DFT results

Within r2SCAN, monoclinic Sc₈Cu₂Au [#12] is found to have a quadrupole coupling size (Au) of 132 MHz and a highest NQR line (Au) of 68.8 MHz.